Computed values

[PET-MAD-S 1.6 (machine-learned potential)] CdMg2SeTe2 (space group P3m1): heat of formation = -1.02 eV per atom
[LDA] Mo2SSeTe2 (space group P3m1) (remark: doubtful: it includes the strain energy of another functional's geometry): heat of formation = -0.55 eV per atom
[PBE] Sn4SSe2Te (space group C2/m) (remark: doubtful: it includes the strain energy of another functional's geometry): heat of formation = -0.36 eV per atom
[rSCAN] VTaGe4 (space group Pmc2_1): heat of formation = -0.12 eV per atom
[PET-OMat-S (machine-learned potential)] CoCuAl2 (space group P4/mmm): heat of formation = -0.41 eV per atom
[r2SCAN] Li3Zn2SbO6 (space group C2/m) (remark: doubtful: it includes the strain energy of another functional's geometry): heat of formation = -1.93 eV per atom
[PET-OMat-S (machine-learned potential)] Ni4InGaZn2 (space group Pmmm): heat of formation = -0.22 eV per atom
[PBE] NaBiO3 (space group R3c): heat of formation = -1.12 eV per atom
[MACE-MPA-0 (machine-learned potential)] Ca2BiTaO6 (space group Pmm2) (remark: doubtful: it includes the strain energy of another functional's geometry): heat of formation = -2.55 eV per atom
[PBE] CaZn2PBi (space group Pmmm): heat of formation = -0.39 eV per atom
[PBEsol] MnNiAlSn (space group F-43m) (remark: doubtful: it includes the strain energy of another functional's geometry): heat of formation = 0.15 eV per atom
[LDA] PtPdGeSi (space group Pmn2_1): heat of formation = -0.56 eV per atom
[r2SCAN] Ti3CN2 (space group C2/c): heat of formation = -1.70 eV per atom
[PBEsol] LaBiAl2O6 (space group R32): heat of formation = -2.75 eV per atom
[PBE] Hf4Pt7Ge6 (space group Im-3m): heat of formation = -0.63 eV per atom
[PET-OMat-S (machine-learned potential)] TiPtSi4 (space group R-3m): heat of formation = -0.36 eV per atom